Compound & Symmetry & Case & Theory & Remark & Result & observed \\
\hline
Ag4Ca3I10 & C2/m, No. 12 & - & DFT (r2SCAN) & - & volume per atom 39 Å³/atom & - \\
Pb4Er10C3 & I4/mmm, No. 139 & - & DFT (r2SCAN) & - & enthalpy of formation -0.7 eV atom⁻¹ & - \\
RbNdTe2 & R-3m & - & r²SCAN+rVV10 & - & enthalpy of formation -1.7 eV atom⁻¹ & - \\
In3ZnN4 & P-43m, No. 215 & - & r²SCAN+rVV10 & - & shear modulus G 44 GPa; Young's modulus of elasticity 119 GPa & - \\
In2MnNiO6 & P21/c, No. 14 & - & r²SCAN+U & - & bulk modulus K 194 GPa & - \\
Ga2NbLi(3 1 1) surface & P4/mmm, No. 123 & - & DFT-PBEsol & - & WF 3.9 eV & - \\
CuGaSi2As4 & I-4 & - & r²SCAN+rVV10 & - & shear modulus G 51 GPa; Young's modulus of elasticity 128 GPa & - \\
TiMgBi2O6 & R3, No. 146 & - & HSE06, of the electrons alone, at long wavelengths & - & birefringence 0.090; index of refraction 2.294 & - \\
β-TeO3 & - & - & r²SCAN with the gap of HSE06, with independent particles & - & n_max at 450 nm 2.25 & - \\
Hg3Ca3Sb4 & I-43d, No. 220 & temperature: 300, bands: hse06, doping: 19 & r²SCAN's bands fitted to HSE06's (with spin-orbit coupling) & - & Eg used (HSE06+SOC, < 0 for band overlap) 0.46 eV & - \\
GaSi4C4N & R3m, No. 160 & - & DD-r²SCANH with spin-orbit coupling & - & energy by which the lowest direct gap exceeds the band gap with the DD-r2SCANH functional 1.41 eV & - \\
MgNiMnF6 & P21/c & - & r²SCAN+U & - & shear modulus G 40 GPa; Young's modulus of elasticity 105 GPa & - \\
CrCoO3 & R-3, No. 148 & - & DFT (r2SCAN) & - & bulk modulus K 248 GPa & - \\
Ti2ScLiO6 & Pmc21, No. 26 & - & r²SCAN with the gap of HSE06, with independent particles & - & largest principal static electronic refractive index n(0) 2.24; E0 (Wemple-DiDomenico model) 7.9 eV & - \\
Ba3Gd4O9 & R32 & - & DFT (r2SCAN) & - & bulk modulus K 106 GPa & - \\
Sc2NaAsS2 & R3m, No. 160 & - & DFT (r2SCAN) & - & density 3.38 g/cm^3; ΔE vs. competing phases 37 meV atom⁻¹; cohesion energy 4.82 eV atom⁻¹ & - \\
Sn5P12S5 & Pm, No. 6 & - & hybrid DFT (HSE06) & - & calculated VBM–CBM gap 0.6 eV & - \\
Bi3SrBa6F8(1 0 1) surface & P4/mmm, No. 123 & - & r²SCAN+rVV10 & - & surface energy γ 0.7 J m-2 & - \\
VO2F & P21/c, No. 14 & - & DFT (r2SCAN) & - & calculated lowest direct bandgap 1.97 eV & - \\
Be3Ni3P & R3m, No. 160 & - & DFT (r2SCAN) & - & density 5.68 g/cm^3; cohesion energy 4.53 eV atom⁻¹; density of states at the Fermi level 0.293 per eV per atom & - \\
Bi4Cd2Mg2Li3Na & P-42m, No. 111 & - & r²SCAN+rVV10 & - & bulk modulus K 36 GPa & - \\
BiY2Te & P63/mmc, No. 194 & - & r²SCAN+rVV10 & - & net magnetization 0.0 μB per atom & - \\
Zr2Te3 & R-3, No. 148 & - & r²SCAN+rVV10 & - & volume per atom 28 Å³/atom & - \\
NbTlI3Br2Cl & Cc, No. 9 & - & r²SCAN, static, by perturbation theory & - & max. static d_eff (all polarizations parallel) 142.93 pm/V; static powder d_eff 69.36 pm/V & - \\
TeO2 & P3221, No. 154 & - & hybrid DFT (HSE06) & - & calculated VBM–CBM gap 2.4 eV & TeO2 (P41212): optical gap 3.5 eV \\
Zr5Li2N7 & C2/m, No. 12 & - & DFT (r2SCAN) & - & enthalpy of formation -1.7 eV atom⁻¹ & - \\
V2ZrO7 & R-3, No. 148 & - & DFT (r2SCAN) & - & volume per atom 19 Å³/atom & - \\
In2Si2O7 & P21/c, No. 14 & - & r²SCANh & - & calculated lowest direct bandgap 4.34 eV; density 5.10 g/cm^3; ΔE vs. competing phases 57 meV atom⁻¹ & In2Si2O7 (C2/m): density 5112 kg/m³, or 5.112 g/cm³ \\
K5O2Br3 & P4/mbm, No. 127 & - & r²SCAN+rVV10 & - & shear modulus G 10 GPa; Young's modulus of elasticity 25 GPa & - \\
Al11Cu5Li16 & I-43m, No. 217 & - & r²SCAN, for the best-conducting or the mean polarisation & - & first plasmon energy Ep (best-conducting or mean polarisation) 2.11 eV & - \\
TcRaO3 & P63/mmc, No. 194 & - & hybrid DFT (HSE06) & - & calculated lowest direct bandgap 3.16 eV & - \\
Mo3Sb5Te2(1 1 0) surface & I4/mmm, No. 139 & - & r²SCAN+rVV10 & may be polar & surface energy γ 1.3 J m-2 & - \\